Computed values

At the revTPSS level, La₂TiAlSe₆ [Fm3̄m] shows a theoretical VBM–CBM gap of 0.0 eV.
According to DD-r2SCANH, SiF₄ [C2/c] (+2% (001) biaxial strain, out-of-plane dimension fixed) has a theoretical VBM–CBM gap of 15.5 eV.